First-principles data

orthorhombic AlFeN2 (Pna21) by r2SCAN, quasi-harmonic to first order → mode-averaged Grüneisen parameter at 300 K calculated with the r²SCAN functional 0.66, r2SCAN thermal pressure coefficient at 300 K 1.68 MPa/K